Calculated properties

crystal & symmetry & system & functional & remark & dopant segregation energy at the site closest to the fault plane, taken from the side of the polar fault with the lower dopant energy, negative values meaning segregation is favored [eV] \\
\hline
cubic TeZn & F$\bar{4}$3m & substitutional Al on the Zn site at the (111) intrinsic stacking fault, q = +1 & PBEsol on r²SCAN geometries & not checked against measurements & -0.004 \\